First-principles data

## Y2Cr2Ge2C (C2/m)
r2SCAN results
maximum spin moment within an atomic sphere: 2.09 Bohr magnetons

## Ca6N3HCl2 (P-3m1, no. 164)
r2SCAN results
Cl quadrupolar coupling constant C_Q (absolute value): 5.77 MHz
highest Cl NQR frequency: 2.89 MHz

## Ba2Sr3Ca2 (C2/m, no. 12)
r2SCAN results
atomic volume: 55.1 Å3/atom

## Sr5Bi2OS (P4/mmm, no. 123)
r²SCAN+rVV10 results
computed smallest valence-to-conduction band separation at the same k-point: 1.21 eV
bandgap calculated with spin–orbit coupling (SOC): 0.68 eV